With DFT (PBEsol), we obtain for IrSiTe [P2₁/c, #14] a shear sound speed (polycrystalline) of 2.979 km/s and a Debye temperature Θ_D from the average sound velocity of 368.4 K.
With PET-OMat-S (machine-learned potential), we obtain for Ga₄MgO₈Zn [F4̄3m, #216] a shear sound speed (polycrystalline) of 3.752 km/s and a Debye temperature Θ_D from the average sound velocity of 563.7 K.
With PET-MAD-S 1.6 (machine-learned potential), we obtain for AsFr₄PZn [R3m, #160] a shear sound speed (polycrystalline) of 0.760 km/s and a Debye temperature Θ_D from the average sound velocity of 72.00 K.
Calculations on AlBGaN₃ [Imm2, #44] with DFT (PBEsol) yield a shear sound speed (polycrystalline) of 5.647 km/s, a Debye temperature Θ_D from the average sound velocity of 894.3 K and a hole effective mass m_h* harmonically averaged over directions of 0.621 m_0.
Calculations on As₃Ga₂In₂Sb [Cm, #8] with PET-OMat-S (machine-learned potential) yield a shear sound speed (polycrystalline) of 2.311 km/s and a Debye temperature Θ_D from the average sound velocity of 251.4 K.
With DFT (PBEsol), we obtain for Pb4Cd2Se3Te3 [Cm] a shear sound speed (polycrystalline) of 1.605 km/s and a Debye temperature Θ_D from the average sound velocity of 174.9 K.
Calculations on Ca₂HfPSb₃Zr [Pm, #6] with PET-MAD-S 1.6 (machine-learned potential) yield a shear sound speed (polycrystalline) of 2.584 km/s and a Debye temperature Θ_D from the average sound velocity of 287.3 K.
With PET-MAD-S 1.6 (machine-learned potential), we obtain for AsBiPSbSc₄ [P2/m, #10] a shear sound speed (polycrystalline) of 3.006 km/s and a Debye temperature Θ_D from the average sound velocity of 348.5 K.
With PET-MAD-S 1.6 (machine-learned potential), we obtain for RbKTl2Br2Cl2 [P2/m] a shear sound speed (polycrystalline) of 1.286 km/s and a Debye temperature Θ_D from the average sound velocity of 129.6 K.
With DFT (PBEsol), we obtain for AgPt₄Ti₅ [Pmmm, #47] a shear sound speed (polycrystalline) of 2.593 km/s and a Debye temperature Θ_D from the average sound velocity of 348.8 K.
Calculations on Mg₂Se₂SiTe₂ [Fmm2, #42] with DFT (PBEsol) yield a shear sound speed (polycrystalline) of 1.589 km/s and a Debye temperature Θ_D from the average sound velocity of 171.1 K.
With DFT (PBEsol), we obtain for CsI₂N₆Rb₃ [P4, #75] a shear sound speed (polycrystalline) of 1.565 km/s and a Debye temperature Θ_D from the average sound velocity of 173.4 K.